Calculated properties

We ran HSE06 on zinc in an interstitial position in diamond cubic elemental silicon in Fd-3m (charge +1, spin 1/2, about Td symmetry, nucleus: Si with 4 Si at 2.35 to 2.36 Å, 4.83 Å from the atom with the most spin, mean of 4 alike) (remark: probably depends on the cell's size; the isotropic part lacks core polarization) and found that its ²⁹Si principal hyperfine coupling constant (smallest in magnitude) is -60.7 MHz, its ²⁹Si principal hyperfine coupling constant (intermediate in magnitude) is -60.7 MHz and its largest-magnitude principal value of the ²⁹Si hyperfine tensor is -75.8 MHz.

When the wet-etch step in which aqueous F⁻ breaks the Si-Sn bond of the SiGeSn cluster model SiH$_{2}$(OH)-SnH$_{3}$ (3 more waters included explicitly, 1 mol dm⁻³ etchant, proceeds directly with no adduct) is calculated with LC-ωPBE-D3(BJ)/SMD//B3LYP-D4 (remark: this method missed its lab check), the free energy of the pre-reaction complex with respect to the isolated reactants at 25 °C is 24.9 kJ mol⁻¹, the Gibbs free energy of the first transition state (Si-F bond formation and Si-Sn bond cleavage) relative to the separated reactants at 25 °C is 58.4 kJ mol⁻¹, the Gibbs free energy of the intermediate (bond cleaved, new group on the central atom) relative to the separated reactants at 25 °C is 16.5 kJ mol⁻¹, the TS2 free energy referenced to the free reactants (H-transfer step, T = 25 °C) is 35.0 kJ mol⁻¹ and the Gibbs energy ΔG of the post-reactive complex relative to the reactants at infinite separation (25 °C) is -37.3 kJ mol⁻¹.

We ran PBEsol on randomly distributed O interstitials in RuSi (ruthenium monosilicide) in Pm-3m (N$_{defects}$/N$_{sites}$ = 6.1/100) and found that its Fermi-level DOS per atom is 0.22 states/(eV atom).

When a C atom (bonded to 3 H and Ga, and to Zn of the surface) of intact adsorbed GaMe3 on bare amorphous InGaZnO$_{4}$ substrate (areal coverage of 0.86 per square nanometer) is calculated with r²SCAN on r²SCAN+rVV10 geometries (remark: one small patch, and a learned potential made the glass; at best metastable, as a reacted form is lower), the ground-state partial charge on C from Bader analysis is -0.49 e, the final-state Bader charge of C, including the core-hole charge is -1.26 e and the ΔN$_{Bader}$ of the adsorbate (core-hole state minus ground state, overestimates charge transfer) is 0.22.

When Al-substituted wurtzite Ga$_{0.75}$Sc$_{0.25}$N (50% cation-site substitution) (stress-free, Al$_{24}$Sc$_{12}$Ga$_{12}$N$_{48}$ SQS supercell, one configuration) is calculated with r²SCAN (remark: not checked against measurements), the low-frequency dielectric constant for E ⊥ c, clamped cell is 9.54 and the static dielectric constant parallel to c at constant strain, ε$_{∥}$^S is 12.25.

We ran r²SCAN on HSE06 geometries on Cl on C's site next to a vacancy of Si in 4H-SiC in P63mc (4H polytype, charge +2, spin 3/2, on the hexagonal site of Si and the quasi-cubic site of C, about Cs symmetry, nucleus: C with 4 Si at 1.88 to 1.89 Å, 2.9 Å from the atom with the most spin, mean of 3 alike) (remark: a state with opposed spins is lower; the ground state is unsure) and found that its local spin population from Voronoi analysis is 0.044 electrons.

When a substitutional Ag atom in the top layer of Ru(10-10) is calculated with rev-vdW-DF2, the Ag height above the topmost atoms of the clean surface is 0.37 angstrom, the off-site displacement of Ag is 0.37 angstrom, the minimum Ag–Ru interatomic distance is 2.76 angstrom, the Bader charge of the silver atom is -0.11 e and the max. host atom displacement is 0.07 angstrom.

We ran r²SCAN-D4/SMD//B3LYP-D4 with no outer waters on the aqueous equilibrium [Ti(H2O)7]⁴⁺ + F⁻ ⇌ [TiF(H2O)5]³⁺ + 2 H2O (remark: the same calculation in ωB97M-V/SMD missed its lab check; the method's mean absolute error on like measurements is 8.8 log units) and found that its log K for binding at 25 °C is 37.4.